Computed values

Calculations on Sc2Ru5B4 in Pbam with Meep, on r2SCAN yield a WGP extinction ratio at 365 nm of 43.2 dB and a transmission of the wire grid at 365 nm of 62 %. With Boltzmann equation in r2SCAN+rVV10, we obtain for rhombohedral SnGeO3 in No. 148 a wave-like tunneling fraction of the lattice thermal conductivity at room temperature from the Boltzmann transport equation with r2SCAN of 1.36 %, an average phonon linewidth-to-frequency ratio at room temperature from the Boltzmann transport equation with r2SCAN of 1.14 %, a lattice thermal conductivity (κxx + κyy + κzz)/3 at room temperature (r2SCAN, BTE) of 20.99 W/m·K and an average lattice thermal conductivity at room temperature for a grain size of 20 nm (r2SCAN+rVV10) of 3.74 W/m·K.